Calculated properties

The titanium interstitial in Ga7AlAs8 in F-43m (alloy with ordered site occupancies) was studied in DD-RSH-CAM, where its d_min(Ti–Ga), q = +2 equals 2.68 angstrom and its d_min(Ti–Ga), q = +1 equals 2.63 angstrom.